DFT results

Within r²SCAN, the magnesium indium tantalum oxide Mg2InTaO6 [R3] (T = 600 K) is found to have a median free path (heat carriers) of 27 nm, a median speed (heat carriers) of 3.4 km/s and a median lifetime (heat carriers) of 6.8 ps.